decomposition of surface-bound SiH3OH to surface-bound SiH2OH and hydrogen adatom on Mo(110) by harmonic transition-state theory on r2SCAN+rVV10//rev-vdW-DF2 (remark: the same calculation in rev-vdW-DF2 missed its lab check on barriers; it probably has a faster way to split) => log10 of the forward rate constant in s⁻¹ at 200 °C 10.4, log10 of the forward rate constant in s⁻¹ at 300 °C 10.7, log10 of the forward rate constant in s⁻¹ at 400 °C 10.9, base-10 logarithm of the per-site reverse rate constant in s⁻¹ at 300 °C and unit coverages 7.2, log10 of the reactive sticking probability at 300 °C 0.0
reaction Ru(CH2CHCHCH2)(PhEt)* + O* → Ru(CH2CHCHCH)(PhEt)* + OH* on Ru(0001), PhEt: ethylbenzene by harmonic transition-state theory on r2SCAN+rVV10//rev-vdW-DF2 (remark: the same calculation in rev-vdW-DF2 missed its lab check on barriers) => log10 of the site-normalized forward rate constant in s⁻¹ at unit coverages, 200 °C -2.5, log10 of the site-normalized forward rate constant in s⁻¹ at unit coverages, 300 °C 0.2, log10 of the site-normalized forward rate constant in s⁻¹ at unit coverages, 400 °C 2.0, base-10 logarithm of the per-site reverse rate constant in s⁻¹ at 300 °C and unit coverages -0.9
bond scission in CCHCHCCHC* to give CHCCHCHC* and a carbon adatom on Rh(111) with a pre-existing oxygen adlayer of 6.0 atoms per nm², cell cross-section 1.01 nm^2 by harmonic transition-state theory on optB88-vdW//rev-vdW-DF2 (remark: the same calculation in rev-vdW-DF2 missed its lab check on clean surfaces' barriers; the layer rearranges into a higher form than its reference, and a lower one may exist) => log10 of the forward rate constant in s⁻¹ at 200 °C -1.9, log10 of the forward rate constant in s⁻¹ at 300 °C 0.7, log10 of the forward rate constant in s⁻¹ at 400 °C 2.6, base-10 logarithm of the per-site reverse rate constant in s⁻¹ at 300 °C and unit coverages 4.3
reaction Ir(EtCp)(cod)* → Ir(cyclo[CCH2CH2CHCHCH2CH2CH])(EtCp)* + H* on Ir(111) precovered with 7.4 O per nm², 1.61 nm² cell, cod: 1,5-cyclooctadiene by harmonic transition-state theory on optB88-vdW//rev-vdW-DF2 (remark: the same calculation in rev-vdW-DF2 missed its lab check on clean surfaces' barriers; includes a transfer of charge that depends on the cell, and is probably overstated; may be too fast, as any rise to the separated fragments isn't counted) => log10 of the forward rate constant in s⁻¹ at 200 °C 1.5, log10 of the forward rate constant in s⁻¹ at 300 °C 3.5, log10 of the forward rate constant in s⁻¹ at 400 °C 4.9